DFT results

hexagonal boron nitride, C_N-C_N complex, at the measured lattice, charge -1, spin 1/2, about C2v symmetry, nucleus: B with 2 N at 1.45 to 1.46 Å and 1 C at 1.48 Å, 1.48 Å from the atom with the most spin, mean of 2 alike by hybrid DFT (HSE06) (remark: in a test radical the isotropic part was over 25% off the all-electron value) => isotropic ¹¹B hyperfine coupling constant -10.6 MHz, dipolar hyperfine coupling T of ¹¹B (A∥ = a_iso + 2T) -1.90 MHz
magnesium monoxide (MgO), Ti_Mg-B_Mg complex, charge +2, spin 1/2, about C1 symmetry, nucleus: B with 3 O at 1.40 Å and 3 Mg at 2.43 Å, part of the defect, 3.67 Å from the atom with the most spin by DD-PBE0 on HSE06 geometries => isotropic ¹¹B hyperfine coupling constant 0.02 MHz, dipolar hyperfine coupling T of ¹¹B (A∥ = a_iso + 2T) 0.50 MHz, ¹¹B nuclear quadrupole coupling eQV_zz/h 3.61 MHz, integrated spin magnetization in the atom's Voronoi volume 0.000 electrons